Simulation summary

[DFT-PBEsol] orthorhombic PtSn4 (#68), (110) face, 11.2 Å film: average nearest-neighbour interatomic distance = 2.711 Å, film thickness t from the outermost nuclear positions = 10.31 Å, smallest interatomic separation = 2.678 Å
[SevenNet-0 (machine-learned potential)] hexagonal ordered Hf0.5Ti0.5N (#187), (11-20) face, 7.6 Å film: γ_surf = 2.3 J/m^2
[PET-OMat-S (machine-learned potential)] SnPtTeSSe2, neutral Te monovacancy in a sheet, 36-atom cell, from the pure elements: defect formation energy = 1.6 eV
[WC] GeSiO4 (P21), neutral Ge vacancy, 24-atom cell: net spin magnetization integrated over the cell = 4 μ_B, largest local spin magnetic moment μ_spin = 0.582 μ_B
[DFT (LDA)] monoclinic Ge2SiC3 (#8), (010) face, 4.8 Å film: electron work function = 4.8 eV
[RPBE] lithium niobite (LiNbO2), under +1% of biaxial strain in the (0001) plane: calculated widest DOS gap near the Fermi level E_F = 1.578 eV, calculated energy of the lowest unoccupied state relative to the highest occupied state = 1.578 eV
[DFT-PBEsol] triclinic Ge5Si2 (#2), neutral Si monovacancy (next to 3 Ge and 1 Si), 28-atom cell: avg. 1NN radial relaxation around the defect (+ outward, − inward) = -0.483 Å, max. displacement of host atoms = 1.131 Å
[DFT-r2SCAN] 1T-titanium diselenide (#164), 2D sheet, 4 layers: density of states within about 0.2 eV of the Fermi energy = 0.235 states/eV per atom